Simulation summary

Q: What does HSE06+D3(BJ) give for a V_O–NH complex near the a-Al$_2$O$_3$/monolayer MoS$_2$ interface (depth in a-Al$_2$O$_3$ = 1.5 Å, relative to interface 1) (remark: one site in one model; includes a wider rearrangement of the stack; a lower structure may be missing; not checked against measurements)?
A: The passivation reaction energy (negative if exothermic) exchanging atoms with N2 molecules and H2 molecules (Fermi level at mid-gap of monolayer MoS2) is -0.15 eV and the passivation reaction energy (negative if exothermic) from NH3, releasing H2 (Fermi level at mid-gap of monolayer MoS2) is 0.97 eV.

Q: What does LAK on r²SCAN geometries give for an O atom (bonded to 2 Ga and 1 Zn; 2.96 Å from the defect) at an O vacancy (charge 0; the missing O was bonded to 2 Ga and 1 Zn; nearest metals Zn at 1.4 Å, Ga at 1.7 Å, Ga at 3.0 Å, Ga at 3.1 Å and Ga at 3.4 Å) in amorphous ternary oxide containing gallium and zinc in a mole ratio of 1 to 1 (remark: such values missed their lab check; a learned potential made the glass)?
A: The ¹⁷O quadrupole coupling constant (C_Q) is 5.49 MHz.

Q: What does harmonic transition-state theory on optB88-vdW//rev-vdW-DF2 give for the reaction Al(CH3)Cl2* → AlCl2* + CH3* on Co(0001) (remark: the same calculation in rev-vdW-DF2 missed its lab check on barriers; the barrier may be far too high, as the path may not begin at the reactant's lowest pose; no saddle, as the path falls straight to the products)?
A: The log₁₀(k_−1/s⁻¹), reverse step, per site with θ = 1 for each reacting adsorbate, T = 300 °C is 10.1 and the log10 of the reaction probability per gas-surface collision at 300 °C is 0.0.

Task: estimate the LAK on r²SCAN geometries result for an O atom (bonded to 3 Ga; 2.65 Å from the defect) at interstitial H (charge -1; as a hydroxyl; nearest metals Ga at 2.4 Å, In at 2.7 Å, In at 2.8 Å, Ga at 3.0 Å and Ga at 3.1 Å) in amorphous ternary oxide containing indium and gallium in a mole ratio of 1 to 1 (remark: such values missed their lab check; a learned potential made the glass; it may ionize in a larger cell; metals trap two of the electrons, and in HSE06 such forms are almost never as stable as charge +1).
Answer: ¹⁷O quadrupole coupling constant (C_Q) 4.51 MHz

Task: estimate the DFT (r2SCAN) result for an O atom (bonded to 2 Ga and 1 Zn; 3.58 Å from the defect) at an O vacancy (charge +2; the missing O was bonded to 2 Ga and 1 Zn; nearest metals Zn at 2.6 Å, Zn at 3.0 Å, Ga at 3.1 Å, Ga at 3.2 Å and Ga at 3.6 Å) in amorphous ternary oxide containing gallium and zinc in a mole ratio of 2 to 1 (remark: not checked against measurements; a learned potential made the glass; without the cell's charged background, about 0.2 eV higher per unit of positive charge; with the core hole its sign may differ).
Answer: initial-state oxygen 1s core-electron binding energy minus its mean value in the film without defects 0.49 eV and change in the atom's initial-state O 1s binding energy on introducing the defect 0.25 eV

Task: estimate the HSE06-D3(BJ)//r²SCAN+rVV10 result for the reaction Ta-O-H* + InMe3 → Ta-O-InMe2* + CH4 (next cycle's ligand exchange; following O-H* + TaCl5 → O-TaCl4* + HCl and then O-TaCl4* + H2O → O-TaCl3(OH)* + HCl and then O-TaCl3(OH)* + H2O → O-TaCl2(OH)2* + HCl and then O-TaCl2(OH)2* + H2O → O-TaCl(OH)3* + HCl and then O-TaCl(OH)3* + H2O → O-Ta(OH)4* + HCl; the grafted Ta is bonded to one O and one OH of the surface) on α-cristobalite SiO$_2$(101) at a hydroxyl coverage of 4.9 nm⁻² (one OH per silanol Si) (slab area 1.63 nm² per cell) (remark: not checked against measurements).
Answer: adsorption energy prior to reaction (negative values indicate binding) -1.01 eV, reaction energy after byproduct desorption, relative to the separated reactants -2.03 eV, E(adsorbed products before desorption) − E(separated reactants) -2.15 eV and ΔE for desorption of the volatile product 0.11 eV

Q: What does binary-encounter-Bethe (BEB) theory on G0W0 levels//ωB97X-D3(BJ) give for gaseous As(OMe)2 (name: dimethoxoarsenic) (remark: not checked against measurements)?
A: The Maxwellian electron-impact ionization rate coefficient at T$_e$ = 2 eV is 4.3e-16 m³/s, the Maxwellian electron-impact ionization rate coefficient at T$_e$ = 3 eV is 3e-15 m³/s, the Maxwellian electron-impact ionization rate coefficient at T$_e$ = 5 eV is 1.8e-14 m³/s and the Maxwellian electron-impact ionization rate coefficient at T$_e$ = 10 eV is 9.1e-14 m³/s.

Q: What does DFT (r2SCAN) give for an In atom (bonded to 6 O; 3.28 Å from the defect) at an O vacancy holding two H (charge +2; as one H on metal and a hydroxyl; the missing O was bonded to 4 In; nearest metals In at 2.1 Å, In at 2.1 Å, In at 2.4 Å, In at 2.6 Å and In at 3.5 Å) in amorphous In$_2$O$_3$ (a-In$_2$O$_3$) (remark: such values missed their lab check, which had only other elements; a learned potential made the glass)?
A: The ¹¹⁵In NQCC (C_Q) is -139 MHz and the quadrupolar asymmetry parameter η$_Q$ is 0.68.

Q: What does PW6B95-D3(BJ)//ωB97X-D3(BJ) give for gas-phase protolytic ligand exchange between SnCl$_4$ and (CH$_3$)$_3$CNH$_2$ forming Sn((CH$_3$)$_3$CNH)Cl$_3$ and HCl?
A: The Δ$_r$H(298 K) is 56.4 kJ/mol.

Task: estimate the hybrid DFT (HSE06) result for an added O atom (bonded to 3 In at 2.06 to 2.13 Å; 2.2 Å into the amorphous InGaZn4O7 from the interface) at interstitial O (charge -2; 2.2 Å into the amorphous InGaZn4O7 from the interface) in a stack of amorphous Al2O3 on amorphous InGaZn4O7 (remark: one small model of the interface; includes a wider rearrangement of the stack).
Answer: oxygen partial atomic charge (IAO scheme, ground state) -0.87 e

Task: estimate the PBEsol ΔSCF on r²SCAN+rVV10 geometries result for a C atom (in C16H41HfN4; bonded to 2 H, N and C; one of 8 alike) of reacted Hf(NEt2)4 (turned into C16H41HfN4 (with H from the slab, on O)) on dimerized Si(100) (2×1) fully covered by OH/H pairs, one per dimer, with the OH groups in line along one side of the row (adsorbed at an areal density of 0.42/nm²) (remark: its lab check passed, but had no case like this; the surface is metastable, as it has a lower form; other products may be lower).
Answer: C 1s core-level binding energy (CLBE, from the surface's pre-adsorption vacuum level, aligned to one measured peak) 289.98 eV

Task: estimate the CCSD(T)//ωB97X-D3(BJ) result for gaseous Si(NMe2)2(OH) (name: bis(dimethylamido)(hydroxo)silicon) (remark: not checked against measurements).
Answer: vertical ionization energy 6.81 eV, adiabatic ionisation energy 5.37 eV, vertical EA 0.38 eV, adiabatic electron affinity 1.13 eV and anion vertical detachment energy 1.96 eV